According to DD-r²SCANH, neutral V_Al (site 1 of 2) in MgAl₂Se₄ (I-4, tetragonal) (35-atom cell) has a computed ε(lowest unoccupied) − ε(highest occupied) of 1.469 eV, a net spin magnetisation per cell of 1 μ_B and a highest spin moment of any atom of 0.290 μ_B.
According to HSE06+D3(BJ), Sn substituting for Ta in 2H-TaSe2 (P63/mmc) (1 in 8) (remark: doubtful: it includes the strain energy of another functional's geometry) has a substitution energy E_sub of 3.40 eV.
According to HSE06 hybrid DFT, the (100) surface of Ag7Cu2 (C2/m) (13.0 Å film) (remark: doubtful: it includes the strain energy of another functional's geometry) has a surface energy of 1.08 J m-2.
According to HSE06 hybrid DFT, neutral V_C in MgTi₃C (Pm-3m, cubic) (40-atom cell) has a D(E) averaged from about 0.4 eV below to about 0.4 eV above EF of 0.541 states/eV per atom.
According to DFT-LDA, a sheet of MnCr₂O₈ has a VBM depth below vacuum of 8.55 eV.
According to Stillinger-Weber (force field), Cd₂HgTe₃ (0 1 0) (Imm2, orthorhombic) (20.7 Å film) has a surface energy of 0.59 J m-2.
According to DFT (PBEsol), Be_Si in ilmenite-type MgSiO₃ (1 in 14) has a substitution energy E_sub of 6.08 eV.
According to r2SCAN meta-GGA, neutral Cr_Sc in ScZnCrO₄ (Imma, orthorhombic) (28-atom cell) has an average displacement of first-nearest-neighbor atoms away from the defect site of -0.078 Å and a displacement d_max of the most displaced host atom of 0.093 Å.